First-principles data

formula  space group  case  method  remark  γ_surf [J/m^2]
(111) cubic Ti6Ga2O surface  Fm-3m  film thickness 13.9 Å  DFT-r2SCAN  -  2.37
(100) tetragonal CdIn2GeAs4 surface  I-42m  film thickness 6.0 Å  DFT-r2SCAN  -  0.82
(110) Heusler HfPd2Al surface  Fm-3m  film thickness 4.5 Å  PET-OMAD-S (machine-learned potential)  -  1.46
(110) monoclinic Zr3Co2Ga4 surface  C2/m  film thickness 14.9 Å  DFT-r2SCAN  -  1.91
(110) tetragonal BaSr2In3 surface  P4/mmm  film thickness 8.6 Å  optB88-vdW  doubtful: it includes the strain energy of another functional's geometry  0.61
(100) tetragonal AgBGeO4 surface  I-4  film thickness 9.7 Å  MACE-MPA-0+D3(BJ) (machine-learned potential)  -  1.22
(10-11) rhombohedral KRuO3 surface  R-3m  film thickness 17.9 Å  mBEEF  doubtful: it includes the strain energy of another functional's geometry  0.36
(110) tetragonal MgSc2Co surface  P4/mmm  film thickness 4.4 Å  DFT-HSE06  doubtful: it includes the strain energy of another functional's geometry  1.36
(110) tetragonal Fe8Ir surface  I4/mmm  film thickness 12.1 Å  DFT-PBEsol  -  2.97
Ga3Al2N2P3  I-4m2  (100) surface, 7.2 Å film  MACE-MPA-0 (machine-learned potential)  doubtful: the cells may differ in a second way, such as a distortion that only some of them made, so their differences needn't come from the stated change  0.72
(110) tetragonal Ca5Ga surface  P4/mmm  film thickness 10.6 Å  DFT-PBEsol  -  0.56
(110) tetragonal Pt5Au surface  P4/mmm  film thickness 7.9 Å  HISS  doubtful: it includes the strain energy of another functional's geometry  1.87
(001) tetragonal RuPt2 surface  I4/mmm  film thickness 11.7 Å  HISS  doubtful: it includes the strain energy of another functional's geometry  1.95
MgCuSb  P63mc  (10-10) surface, 11.2 Å film  r2SCAN+SOC  doubtful: it includes the strain energy of another functional's geometry  0.94
In4NP3  P3m1  (11-20) surface, 10.0 Å film  BEEF-vdW  doubtful: it includes the strain energy of another functional's geometry  0.43
(101) tetragonal TlAlPo2 surface  I4/mcm  film thickness 5.4 Å  DFT-PBEsol  -  0.17
(100) tetragonal CaScPt2Al surface  I-4m2  film thickness 6.2 Å  DFT-PBEsol  -  1.25
Ir4Ni  I4/m  (100) surface, 8.9 Å film  DFT-r2SCAN  -  3.37
(010) orthorhombic MnFe5Al6 surface  Cmmm  film thickness 12.1 Å  SevenNet-0 (machine-learned potential)  -  1.63
(110) tetragonal Sc5Sb4S surface  I4/mmm  film thickness 8.6 Å  r2SCAN+SOC  doubtful: it includes the strain energy of another functional's geometry  0.52
Sr2Nb2O7  C2/m  (110) surface, 11.2 Å film  HSE03  doubtful: it includes the strain energy of another functional's geometry  0.51
(001) tetragonal RhPt2 surface  I41/amd  film thickness 11.6 Å  DFT-HSE06  doubtful: it includes the strain energy of another functional's geometry  2.45
BaCaF2  R-3m  (10-10) surface, 5.0 Å film  DFT-r2SCAN  -  0.55
(010) monoclinic Zr2CoNi surface  P21/m  film thickness 6.0 Å  DFT-PBEsol  -  2.14
(100) tetragonal Na2CdTiO4 surface  I-4  film thickness 10.2 Å  MACE-MPA-0 (machine-learned potential)  -  0.87
(100) tetragonal ZrNi2Al5 surface  I4/mmm  film thickness 4.0 Å  SG4  doubtful: it includes the strain energy of another functional's geometry  2.05
(110) tetragonal Y4ScAg5 surface  P4/mmm  film thickness 9.9 Å  PET-OMAD-S (machine-learned potential)  -  0.98
(100) tetragonal K3OBr surface  P4/mbm  film thickness 10.9 Å  SevenNet-0 (machine-learned potential)  -  0.19
(010) orthorhombic Ti5Sb surface  Cmmm  film thickness 6.5 Å  DFT-HSE06  doubtful: it includes the strain energy of another functional's geometry  2.33
(11-20) trigonal Cd3ZnS2Te2 surface  P3m1  film thickness 6.4 Å  N12-SX  doubtful: it includes the strain energy of another functional's geometry  0.23
(10-10) trigonal Zn6S5Se surface  P31m  film thickness 17.2 Å  DFT-r2SCAN  -  0.49
(010) orthorhombic Ce2Ru2Al surface  Cmce  film thickness 9.9 Å  MACE-MPA-0 (machine-learned potential)  -  1.08